Q: What does r2SCAN+rVV10 give for Al₁₃AsP₁₀S₃ in No. 143?
A: The B0 is 74 GPa.

Task: estimate the r2SCAN+rVV10 result for ReTe3 in Im-3.
Answer: B0 88 GPa